Al1 Ga1 N1 P1 (P3m1, trigonal), -2.25% [11-20] uniaxial strain / DFT-LDA / strain-induced change in total energy 3.691 meV per atom / uniaxial stress (tension positive) -3.807 GPa